Simulation summary

According to LAK on r2SCAN geometries, MgZnO2 (Pmc21) with Ce on 12.5% of the Zn sites (2.6×10²¹ cm⁻³) (ordered alloy, periodic array of neutral dopants, at the undoped r2SCAN lattice, no spin-orbit coupling) (remark: not checked against measurements) has an EF relative to the CB edge (undoped host, rigid bands, equal number of added electrons) of 1.553 eV and a g(EF) of the undoped host in the rigid-band model at equal electron concentration of 3.4e+21 per eV per cm³.